Cl⁻ formation from gaseous TeCl(NiPr2) by electron-induced ion-pair dissociation, leaving Te(NiPr2)⁺ was studied in ωB97M-V//ωB97X-D3(BJ) (remark: not checked against measurements; a ground state's spin is unsure; spin-contaminated), where its thermochemical onset at 0 K equals 6.33 eV.

Within r²SCAN, an O atom (bonded to 1 In and 2 Ga; 3.83 Å from the defect) at interstitial H (charge -1; as H on metal; nearest metals In at 1.7 Å, Ga at 2.6 Å, In at 2.7 Å, Ga at 2.8 Å and Zn at 2.8 Å) in non-crystalline In–Ga–Zn oxide with [In]:[Ga]:[Zn] = 1:4:1 (remark: such values missed their lab check; a learned potential made the glass; usually not the lowest form at this charge) is found to have a C_Q (e²qQ/h) of ¹⁷O of 6.61 MHz and a quadrupole asymmetry parameter η of 0.51.

the monoclinic β polymorph of Ga2O3 (C2/m) with Ga-site Pb doping (site fraction 4.17%, dopant density 1.6×10²¹/cm³) (periodic array of neutral dopants, site beside 6 O, at the undoped r2SCAN lattice, site symmetry m, no spin-orbit coupling) was studied in TASK on r²SCAN geometries (remark: not checked against measurements; another form is close in energy, and other methods may prefer it), where its doping-induced valence band edge shift (aligned at the host cores) equals -0.010 eV, its unfolded weight at the valence band edge E_v equals 90 %, its fraction of the valence band edge state on lead equals 0.4 % and its minority-spin VBM minus majority-spin VBM equals 0.046 eV.

Within DD-r²SCAN, an O_As-V_Al pair in zinc-blende aluminum arsenide (#216) (in its lowest form at each charge) (remark: not checked against measurements) is found to have a relaxation volume of the defect with charge -2, electron chemical potential at the VBM of -32.9 Å^3, a relaxation volume of the defect with charge -2, electron chemical potential at the CBM of -27.0 Å^3, a biaxial strain coefficient of the formation energy ((001) plane, tensile strain positive) in charge state -2, Fermi energy at the valence-band maximum of 168 meV/%, a strain derivative of the defect formation energy for uniaxial stress along [110] (tensile strain positive), charge state -2, E_F at the VBM, minimum over defect orientations of 52 meV/% and a max. dE_f/dε over orientations (uniaxial stress ∥ [110], tensile ε > 0, q = -2, E_F = E_VBM) of 113 meV/%.

the aqueous conversion of [Co(C3H3O4)(H2O)5]²⁺ (octahedral, singlet, ligand bound by 1 carboxyl O, protonated at carboxyl O) to [Co(C3H4O4)(OH)(H2O)4]²⁺ (octahedral, quintet, ligand bound by 1 carboxyl O, protonated at carboxyl O ×2) (balanced by liquid water; ligand, in any protonation state: malonate) was studied in LC-ωPBE-D3(BJ)/SMD//B3LYP-D4 with no outer waters (remark: not checked against measurements), where its standard Gibbs energy difference (products − reactants) at 25 °C equals 33.5 kJ mol⁻¹.

The reaction AsH3(g) → AsH2* + H* (dissociative adsorption; AsH2 goes to the Ga atom and H to the N atom) at two bonded surface atoms (bare Ga and bare N) on bare (11-20) face of GaN (1.14 nm² cell) was studied in HSE06-D3(BJ)//r²SCAN+rVV10 (remark: r2SCAN+rVV10 missed its lab check on barriers; a higher saddle may lie on the way), where its activation energy from the adsorbed state equals 1.16 eV, its energy of the activated complex with the isolated reactants taken as zero equals 0.16 eV and its backward energy barrier equals 2.12 eV.

Within r²SCAN on r²SCAN+rVV10 geometries, an O atom (bonded to H and O, and to Si of the surface) of intact adsorbed H2O2 on p(2×2) asymmetric-dimer phase of clean Si0.5Ge0.5(100) (coverage 0.82 per nm²) (remark: one random arrangement of the alloy; at best metastable, as a reacted form is lower; less sure, as electrons probably drifted into a level that the hole pulls down) is found to have a Bader atomic charge q(O) in the core-hole final state, hole charge counted of -0.64 e and a Bader electrons gained by the adsorbate upon core-hole creation (overestimates the charge transfer) of 0.64.

Within one-shot HSE06 on r²SCAN+rVV10 orbitals and geometries, a freestanding ZrO2 membrane with (100) faces and 6 cation layers, derived from the centrosymmetric Pbcn polymorph (indexed on a 5.0 × 5.6 × 5.2 Å cell, with 1 HF taken up on each face per 29 Å² cell) (remark: not checked against measurements; the Pbcn crystal isn't quite a minimum; sensitive to the arrangement of H; the k-mesh can miss a band edge) is found to have an IP (average of both sides) of 8.86 eV, an average electron affinity (EA) of the top and bottom surfaces of 3.16 eV and a theoretical E_gap (counting any surface states) of 5.70 eV.

Within G₀W₀@r²SCAN + r²SCAN relaxation energies, Mg_La in cubic lanthanum(III) oxide (#206) (on the 8a site with 6 O neighbours at a mean 2.45 Å) (remark: r2SCAN misplaces the host's 4f levels; the host's gap may be too narrow; the carriers probably lie mostly on the host's atoms; not converged with the cell's size; not checked against measurements) is found to have a transition level ε(+1/-1) measured from the VBM of 1.22 eV.

A Ga atom (bonded to 5 O; 3.13 Å from the defect) at an O vacancy holding two H (charge +2; as one H on metal and a hydroxyl; the missing O was bonded to 3 Ga; nearest metals Ga at 1.8 Å, Ga at 1.8 Å, Ga at 2.3 Å, Ga at 2.9 Å and Ga at 3.3 Å) in amorphous Ga2O3 was studied in r²SCAN (remark: not checked against measurements; a learned potential made the glass; without the cell's charged background, about 0.2 eV higher per unit of positive charge; with the core hole its sign may differ), where its initial-state Ga 1s core-level binding energy shift relative to the Ga average in the defect-free film equals -0.28 eV and its initial-state contribution to the Ga 1s binding energy shift, referenced to the same atom with no defect present equals -0.05 eV.

Within r²SCAN+rVV10, initially bare Co(0001), after adsorbing 19.0 Cl per nm² (0.63 nm² cell) (remark: a lower structure may exist; a rebuilt layer, which a real surface needn't reach; from a provisional projection) is found to have a mean Co–Co back-bond ICOHP before modification (intact bonds, lifted surface Co bonded to 4 added Cl) of -1.28 eV and an average ICOHP of the intact back bonds to Co after modification, for a lifted surface Co atom bonded to 4 added Cl of -0.11 eV.

an O vacancy with added 2 H near the interface of amorphous SiO2 on amorphous InGaZnO4 (6.3 Å into the amorphous InGaZnO4 from interface 2) was studied in r²SCAN (remark: one site in one model; an unsure charge correction; a lower structure may be missing; the passivant doesn't stay bonded at the defect; includes a wider rearrangement of the stack; its depth differs with its charge; not checked against measurements), where its binding energy, positive = bound, referenced to 2 separate H interstitial atoms 6.0 Å into the amorphous InGaZnO4, at E_F = E_V(a-InGaZnO4) equals -0.27 eV, its binding energy, positive = bound, referenced to 2 separate H interstitial atoms 6.0 Å into the amorphous InGaZnO4, at E_F = E_mid(a-InGaZnO4) equals -0.27 eV and its E_B (bound if positive) relative to 2 separate interstitial H atoms at 6.0 Å in a-InGaZnO4, for E_F = E_CBM(a-InGaZnO4) equals -0.27 eV.

Within DFT-LDA, a parallel bilayer of Sb2Te3 midway between AbCaB CaBcA and AbCaB AbCaB stacking (sites lettered from the bottom, anions in capitals) (remark: not checked against measurements) is found to have an energy relative to AbCaB CaBcA stacking of 82.49 meV per unit cell and an interlayer distance between facing atomic planes of 2.908 Å.

Within RPBE//rev-vdW-DF2, N(CH3)2 on Al-terminated Ni2Al3(10-11) (remark: the same calculation in rev-vdW-DF2 missed its lab check) is found to have a formation energy relative to CH4(g), NH3(g) and H2(g) of 1.29 eV.

Intact adsorbed AlEt3 on pristine W(110) (coverage 0.88 per nm²) was studied in r²SCAN on r²SCAN+rVV10 geometries (remark: at best metastable, as a reacted form is lower), where its work function after adsorption equals 3.92 eV.

Within r²SCAN+rVV10 on r²SCAN geometries, an extra Sr atom in amorphous Si2N2O (charge 0, mean over cells) (remark: not checked against measurements; a learned potential made the glass; the guest binds to a flaw of the glass in some cells; a lower path may be missing; the glass settles at the lowest site, which raises the barrier) is found to have a migration barrier over 10 Å from the lowest-energy site of 4.35 eV.

Within r²SCAN+rVV10, a vacuum-separated Hf0.5Zr0.5O2 (010) slab containing 6 cation planes and constructed from the non-centrosymmetric orthorhombic structure (space group Pca2_1) (polar axis c, Hf and Zr in alternate planes, 2×1 cell, bare, doped with 2 La for Hf and 1 O vacancy per 53 Å² cell, dopants in the second cation layer) (remark: not checked against measurements; includes a move of the O vacancy to the surface; the k-mesh can miss a band edge) is found to have an ionisation energy at the face closer to the dopants of 7.38 eV, a far-side ionization potential (IP) of 8.10 eV, an electron affinity of the surface near the dopants of 3.34 eV, an electron affinity of the far surface of 4.06 eV and a theoretical E_gap (counting any surface states) of 4.04 eV.

Within rev-vdW-DF2, solid Cr(C6H6FN)(CO)3 (C6H6FN has SMILES Nc1ccc(F)cc1) (molecular crystal, space group Pnma, 4 formula units per primitive cell) is found to have an average Cr–C bond length of 2.110 Å, a min. intermol. O-H dist. of 2.15 Å, a min. intermol. F-H dist. of 2.49 Å, a min. intermol. O-C dist. of 3.10 Å and a min. intermol. Cr-F dist. of 3.96 Å.

Within r²SCAN, a •N≡Si2Al dangling bond with an added F, near the interface of Si3N4 on polar-face Al0.25Ga0.75N (1.1 Å into the amorphous Si3N4 from interface 1, the metal face, (0001), of Al0.25Ga0.75N against Si3N4) (remark: one site in one model; the site was built around H, so may be tight; a lower structure may be missing; the passivant doesn't stay bonded at the defect; the defect moves or rebonds away from this site; not checked against measurements) is found to have an E_B for F relative to F_i 4.7 Å into a-Si3N4 (E_F at Al0.25Ga0.75N midgap, E_B > 0 bound) of -1.06 eV and an energy gained by binding F, relative to interstitial F 4.7 Å into a-Si3N4, for E_F at the Al0.25Ga0.75N conduction-band edge of -1.06 eV.

A surface Ru atom (bonded to H and 9 Ru; level with the adsorbate-free surface's top heavy atom) beside intact adsorbed SiH2(NEt2)2 on pristine Ru(0001) (coverage 0.63 per nm²) was studied in r²SCAN on r²SCAN+rVV10 geometries (remark: at best metastable, as a reacted form is lower), where its Q_Bader of Ru (ground state) equals -0.04 e and its Bader atomic charge q(Ru) in the core-hole final state, hole charge counted equals -0.31 e.

Within HSE, Au_Si in zinc-blende silicon carbide (3C polytype, charge -1, spin 1, about C3v symmetry, nucleus: Au with 4 C at 2.11 to 2.14 Å, part of the defect and with the most spin) (remark: transition-metal guests' couplings missed their lab check; the ground state is unsure; the orbital term is left out, and may be large) is found to have a ¹⁹⁷Au Fermi contact term a_iso of -67.2 MHz and a ¹⁹⁷Au anisotropic hyperfine coupling b (A_∥ = a + 2b) of -10.9 MHz.

Within r²SCAN+rVV10 on rescaled r²SCAN geometries, S_i in platinum (#225) (another low site, S next to 6 Pt, 1.97 Å from the nearest ideal Pt site) (remark: not checked against measurements; run without spin, though r2SCAN would give the crystal moments; the small cell strains the interstitial, raising its energy) is found to have an energy relative to the most stable r2SCAN site (S with 4 Pt neighbors) excluding zero-point energy of 0.10 eV.

Within HSE06 ΔSCF on r²SCAN geometries, a F_O-Mg_Ti pair in tetragonal strontium titanium oxide (#140) (charge -1, on the O site with 2 Ti at 1.96 Å and 4 Sr at 2.76 Å, atom: F with 1 Mg at 2.00 Å, 1 Ti at 2.12 Å and 4 Sr at 2.60 to 2.95 Å, part of the defect) (remark: such values missed their lab check, which had only other elements) is found to have a F 1s core-level binding energy shift relative to substitutional F on the O site in charge state +1 of -0.13 eV.

Within LC-ωPBE-D3(BJ)/SMD//B3LYP-D4, HF2⁻ attack on a Si(OSiH3)F2-OSiH3 cluster representing SiO2 with Si–O bond rupture in aqueous medium (1 further explicit water, etchant at 1 mol/L, associative path) (remark: this method missed its lab check; with so few waters the separated reactants lie too high, so the etchant seems too reactive) is found to have a ΔG of the reactant complex vs. separated reactants (25 °C) of 26.5 kJ mol⁻¹, a ΔG of TS1 for Si-F bond formation at 25 °C with respect to the separate reactants of 29.0 kJ mol⁻¹, a Gibbs free energy of the first intermediate (adduct) relative to the separated reactants at 25 °C of 7.9 kJ mol⁻¹, a ΔG‡(TS2) with respect to the separated reactants for Si–O bond formation at 25 °C of 33.7 kJ mol⁻¹, a ΔG(IM2) relative to isolated reactants (adduct, T = 25 °C) of 32.5 kJ mol⁻¹ and a G(TS3) − G(separated reactants) at 25 °C for Si–O bond breaking with 2 H transfers of 46.5 kJ mol⁻¹.

Within TASK on r²SCAN+rVV10 geometries, a shorted FeCAP made of (001)-oriented Pca21 Hf0.5Zr0.5O2 and W(110) electrodes (8 cation planes thick, ordered alloy, bcc W strained to fit the film, abrupt single-domain model, polarization counted from cubic fluorite, with 1/2 N added for each outermost cation at its top interface, at the bottom electrode) (remark: the same calculation in r2SCAN+rVV10 missed its lab check; includes any change in the interface's bonding) is found to have a change in electron Schottky barrier height on polarization reversal (P away from minus toward the electrode) of -0.54 eV.

An In atom (bonded to 5 O and 1 H; to 6 O without the defect; 2.35 Å from the defect) at an O vacancy with one H 3.4 Å away (charge -1; as H on metal; the missing O was bonded to 3 In and 1 Ga; the metals nearest to the vacant site are Ga at 1.5 Å, Zn at 1.9 Å, Ga at 2.2 Å, Zn at 3.2 Å and Ga at 3.3 Å) in glassy InGaZnO4 was studied in r²SCAN (remark: not checked against measurements; a learned potential made the glass; metals trap two of the electrons, and in HSE06 such forms are almost never as stable as charge +1; without the cell's charged background, about 0.2 eV higher per unit of positive charge; with the core hole its sign may differ), where its initial-state In 1s core-level binding energy shift relative to the In average in the defect-free film equals 0.62 eV and its initial-state contribution to the In 1s binding energy shift, referenced to the same atom with no defect present equals 0.20 eV.

the aqueous cleavage of the Si-O bond of SiF-O at a corner of the prism Si6O9, on the edge between its two triangles, whose other corners bear H (a cluster model of SiO2) by water (helped by H3PO4) (3 further explicit waters, etchant at 1 mol/L, associative path) was studied in LC-ωPBE-D3(BJ)/SMD//B3LYP-D4 (remark: this method missed its lab check; the change with temperature is unreliable), where its log10 of the reaction rate per bond in 1/s from the Eyring equation at 80 °C with 1 M etchant equals 1.9 and its log10 of the reaction rate per bond in 1/s from the Eyring equation at 160 °C with 1 M etchant equals 1.9.

An ordered alloy with Pb on 1 of 16 Cu sites in copper (#225) (neutral Cu15Pb cell of symmetry Im-3m, in tension along [110], other stresses relaxed) was studied in r²SCAN, where its elastic strain energy per atom under a tensile strain of 10% equals 20.5 meV atom⁻¹.

An Al_Si-Al_Si pair in α-quartz silicon dioxide (#154) (in its lowest form at each charge) was studied in DD-r²SCAN (remark: not checked against measurements), where its P_min (q = 0), lowest principal value of the elastic dipole tensor P_ij (P > 0 for expansion) equals -8.0 eV, its intermediate eigenvalue of the elastic dipole tensor in charge state 0 (positive for lattice expansion) equals 9.8 eV and its P_1 in the 0 charge state (elastic dipole principal values ordered P_1 ≥ P_2 ≥ P_3, positive for dilatation of the crystal) equals 13.1 eV.

interstitial O near the interface of SiO2 on the polar faces of 4H-SiC (4.9 Å into the 4H-SiC from interface 2, the C face, (000-1), of 4H-SiC against SiO2, bonded to 1 C + 2 Si at charge +2, bonded to 3 Si at charge -2) was studied in HSE (remark: one site in one model; a metastable level; this method missed its lab check; includes rebonding), where its Franck–Condon level for -2 → -1 above the valence band top of 4H-SiC equals 0.76 eV, its reorganisation energy released in charge state -1 after vertical charge transition from -2 equals 1.41 eV and its mass-weighted displacement ΔQ between charge states -1 and -2 equals 7.6 amu^½ Å.

Within G0W0@ωB97X-D3(BJ)//ωB97X-D3(BJ), gaseous Si(CF3) (name: (trifluoromethyl)silicon) (remark: not checked against measurements) is found to have an ionisation energy of occupied level 7, counted from the highest, degenerate levels grouped of 15.7 eV, an ionisation energy of occupied level 8, counted from the highest, degenerate levels grouped of 16.7 eV, an ionisation energy of occupied level 9, counted from the highest, degenerate levels grouped of 19.8 eV, an ionisation energy of occupied level 10, counted from the highest, degenerate levels grouped of 19.9 eV, an ionisation energy of occupied level 11, counted from the highest, degenerate levels grouped of 23.3 eV and an ionisation energy of occupied level 12, counted from the highest, degenerate levels grouped of 37.9 eV.

Within LAK on r²SCAN geometries, a Zn atom (bonded to 3 O; 3.96 Å from the defect) at an O vacancy (charge +2; the missing O was bonded to 2 Ga and 1 Zn; nearest metals Ga at 2.7 Å, Ga at 3.2 Å, Ga at 3.3 Å, Zn at 3.4 Å and Ga at 3.5 Å) in amorphous Ga-Zn oxide (Ga:Zn = 1:1) (remark: such values missed their lab check; a learned potential made the glass; includes a lasting rearrangement of the glass) is found to have a ⁶⁷Zn NMR quadrupolar coupling parameter C_Q of 48.4 MHz.